{"compound": "FrAgSnCl₂F₄", "space_group": "C2", "system": "ε_biax = +0.8% in the (001) plane", "method": "HSE06", "remark": "doubtful", "reciprocal of the direction-averaged inverse hole effective mass [m0]": 5.698}
{"compound": "PtN2", "space_group": "Pa-3", "system": "+1.5% uniaxial strain along [001], other dimensions held", "method": "HSE06", "remark": "doubtful", "reciprocal of the direction-averaged inverse hole effective mass [m0]": 0.273}
{"compound": "ordered Al₂Te₀.₅Se₂.₅", "space_group": "C2", "method": "r²SCAN", "reciprocal of the direction-averaged inverse hole effective mass [m0]": 1.092, "median optical transition energy [eV]": 5.103}
{"compound": "Ca₂AlNbO₆", "space_group": "C2/m", "method": "GGA-PBEsol", "reciprocal of the direction-averaged inverse hole effective mass [m0]": 1.894}
{"compound": "C₃H₃IO₂", "space_group": "Cmce", "system": "external pressure of 2 GPa", "method": "r2SCAN+D3(BJ)", "reciprocal of the direction-averaged inverse hole effective mass [m0]": 2.267}
{"compound": "C₁₀H₁₂As₂", "space_group": "P1̄", "method": "rVV10", "remark": "doubtful: two programs disagree under rVV10", "reciprocal of the direction-averaged inverse hole effective mass [m0]": 3.735}
{"compound": "lutetium pyrosilicate", "space_group": "C2/m", "system": "[001]–[010] shear strain: +1.12%", "method": "r²SCAN", "reciprocal of the direction-averaged inverse hole effective mass [m0]": 2.738, "strain energy [meV/atom]": 0.388, "shear component of the stress tensor [GPa]": 0.885}
{"compound": "ordered Li₄Sn₀.₅Ge₀.₅O₄", "space_group": "Amm2", "method": "GGA-PBEsol", "reciprocal of the direction-averaged inverse hole effective mass [m0]": 1.498}